DFT results

[r²SCAN+rVV10] monoclinic Cs2Ge2Te5 [No. 15], temperature: 300: largest eigenvalue of κ_lat (r2SCAN, phonon BTE, T = 300 K) = 0.21 W/(m·K), isotopically pure average lattice thermal conductivity at 300 K (r2SCAN, BTE) = 0.16 W/(m·K), four-phonon (4ph) share of scattering among the phonons responsible for heat transport at 300 K from the Peierls–Boltzmann equation in r2SCAN = 21.3 %, r2SCAN BTE mean free path Λ50 at 50% thermal conductivity accumulation at 300 K = 3.6 nm, phononic thermal conductivity κph parallel to the crystallographic a axis at 300 K from the BTE at the r2SCAN level = 0.17 W/(m·K), lattice contribution to the thermal conductivity along b at 300 K (Boltzmann transport, r2SCAN meta-GGA) = 0.14 W/(m·K)